At the DFT (PBE) level, hexagonal La2O3 (uniaxially strained by -1% along [1-100]) shows an average strain perpendicular to the loading direction of 0.455 %. According to DFT (PBE), ScInN2 [R-3m] (-0.75% uniaxial strain along [0001]) has an average strain perpendicular to the loading direction of 0.147 %. According to DFT (PBEsol), Nb1 Ru1 [P4/mmm] (uniaxially strained by -1% along [110]) has an average strain perpendicular to the loading direction of 0.402 %. At the DFT (PBEsol) level, Al5 As4 Sb1 [R3m] (uniaxially strained by +1.6% along [0001]) shows an average strain perpendicular to the loading direction of -0.334 %.